gold chromium oxide (Au<sub>2</sub>CrO<sub>2</sub>) (P-3m1, #164), lattice parameters set to Ag<sub>2</sub>CrO<sub>2</sub> values by PBEsol+U (remark: doubtful) => near-Fermi-level density of states (DOS, window half-width ≈ 0.2 eV) 0.331 states/eV per atom
intermetallic MgScInAl (Pmmm, #47) by HSE06 (remark: without LO-TO splitting) => highest Γ-point phonon frequency 287 cm-1
GaAl3N3As (Cm), at 4 GPa by MVS => calculated band gap 0.0 eV
Ca3Al2As4 (C2/c), -1.2% biaxial strain in the (010) plane by HSE06 => lowest Γ-point phonon frequency excluding acoustic modes (imaginary reported as negative) 80.52 cm-1